DFT results

O$_{3}$ adsorbed on a fluorinated anatase TiO$_{2}$(001) surface with 4.7 F per nm² in terminal (singly coordinated) sites, coverage 0.78 × 10¹⁴ cm⁻², molecular state / r2SCAN+rVV10 (remark: not checked against measurements; the real surface's reconstruction is left out) / electronic adsorption energy ΔE$_{ads}$, exothermic negative: -0.48 eV
Ru(MeCp)2 adsorbed on Ru(0001) precovered with 10.1 H per nm², surface cell area 1.59 nm² / RPBE//rev-vdW-DF2 (remark: the same calculation in rev-vdW-DF2 missed its lab check on clean surfaces; the search may have missed a lower arrangement of the layer) / adsorbate binding energy (negative = attractive): 0.71 eV / adsorption energy difference from the bare surface (positive if weaker): 0.22 eV
WF6 adsorbed on GaN(0001), with three F for every four top Ga atoms, coverage 0.95 per nm², intact / RPBE-D3//r2SCAN+rVV10 (remark: not checked against measurements; the slab has an unscreened polarization field; a bond of the surface opens) / electronic adsorption energy ΔE$_{ads}$, exothermic negative: -0.37 eV
Mo(C$_{6}$H$_{6}$)$_{2}$ on Si-terminated tetragonal MoSi$_{2}$(112) in the presence of preadsorbed molybdenum (19.4 × 10¹⁴ atoms/cm²), surface cell area 1.65 nm² / RPBE//rev-vdW-DF2 (remark: the same calculation in rev-vdW-DF2 missed its lab check on clean surfaces; the surface itself rearranges; an adsorbed state may be short-lived) / adsorbate binding energy (negative = attractive): -3.63 eV
Ni(dmap)2 adsorbed on Al-terminated NiAl(100), dmap: 1-dimethylamino-2-propoxide / optB88-vdW//rev-vdW-DF2 (remark: the same calculation in rev-vdW-DF2 missed its lab check; a bond is so stretched that an adsorbate may be little more than its pieces) / adsorbate binding energy (negative = attractive): -5.98 eV / E$_{f}$ [Ni(s)/CH$_{4}$(g)/H$_{2}$O(g)/NH$_{3}$(g)/H$_{2}$(g) references]: 3.57 eV
SiH3(NMe2) adsorbed on Ge(110), with one H on each top Ge atom, coverage 0.74 per nm², intact / rev-vdW-DF2//r2SCAN+rVV10 (remark: not checked against measurements) / electronic adsorption energy ΔE$_{ads}$, exothermic negative: -0.34 eV
methyl alcohol adsorbed on a bare (110)-oriented InAs substrate, coverage 0.64 × 10¹⁴ cm⁻², molecular state / rev-vdW-DF2//r2SCAN+rVV10 (remark: the same calculation in r2SCAN+rVV10 missed its lab check) / electronic adsorption energy ΔE$_{ads}$, exothermic negative: -0.76 eV
AlCl2F adsorbate on Ni2Al3(10-11), Al-terminated / rev-vdW-DF2 (remark: this method missed its lab check) / adsorbate binding energy (negative = attractive): -2.58 eV / formation energy w.r.t. Al(s) + HCl(g) + HF(g) + H$_{2}$(g): -5.82 eV
SiMe3(NMe2) adsorbed on α-cristobalite SiO2(101) with 4.9 NH2 per nm², coverage 0.61 × 10¹⁴ cm⁻², molecular state / r2SCAN+rVV10 (remark: not checked against measurements; the surface is metastable, as it has a lower form) / electronic adsorption energy ΔE$_{ads}$, exothermic negative: -0.66 eV
WF$_{6}$ adsorbed on the unterminated zinc blende ZnS(110) surface, coverage 0.82 × 10¹⁴ cm⁻², molecular state / rev-vdW-DF2//r2SCAN+rVV10 (remark: the same calculation in r2SCAN+rVV10 missed its lab check) / electronic adsorption energy ΔE$_{ads}$, exothermic negative: -0.17 eV
IrF$_{6}$ adsorbed on the Ir(211) surface precovered with 7.3 × 10^14 O atoms/cm², surface cell area 1.09 nm² / rev-vdW-DF2 (remark: this method missed its lab check on clean surfaces; the layer rearranges into a higher form than its reference, and a lower one may exist) / adsorbate binding energy (negative = attractive): -1.58 eV
Ni(CO)$_{4}$ on N(CH$_{3}$)$_{2}$-covered, Si-terminated NiSi$_{2}$(111) (N(CH$_{3}$)$_{2}$ coverage 2.6 nm⁻²), surface cell area 1.15 nm² / rev-vdW-DF2 (remark: this method missed its lab check on clean surfaces; an adsorbed state may be short-lived) / adsorbate binding energy (negative = attractive): -0.56 eV / adsorption energy difference from the bare surface (positive if weaker): -0.19 eV
atomic I adsorbed on Al/Rh-terminated RhAl(110) precovered with 4.9 I per nm², surface cell area 1.01 nm² / optB88-vdW//rev-vdW-DF2 (remark: the same calculation in rev-vdW-DF2 missed its lab check on clean surfaces) / adsorbate binding energy (negative = attractive): -2.22 eV / adsorption energy difference from the bare surface (positive if weaker): 0.84 eV
adsorbed AlCl3 on Al3Sc(111) (mixed Al/Sc termination, 10.3 Sc/nm² preadsorbed), slab cell with a surface area of 1.16 nm² / optB88-vdW//rev-vdW-DF2 (remark: the same calculation in rev-vdW-DF2 missed its lab check on clean surfaces; the program warned about an electronic state; an adsorbed state may be short-lived; it may split as it lands) / adsorbate binding energy (negative = attractive): -4.24 eV / adsorption energy difference from the bare surface (positive if weaker): -2.40 eV
ZrCp(NMe2)3 adsorbed on hydroxylated monoclinic HfO2(001), with 7.6 bridging OH per nm², coverage 0.95 × 10¹⁴ cm⁻², molecular state / rev-vdW-DF2//r2SCAN+rVV10 (remark: not checked against measurements; at best metastable, as a reacted form is lower in r2SCAN+rVV10) / electronic adsorption energy ΔE$_{ads}$, exothermic negative: -0.98 eV
HNMe2 adsorbed on hydroxylated MgO(111), with 13.1 bridging OH per nm², coverage 1.09 × 10¹⁴ cm⁻², molecular state / RPBE-D3//r2SCAN+rVV10 (remark: not checked against measurements) / electronic adsorption energy ΔE$_{ads}$, exothermic negative: -0.55 eV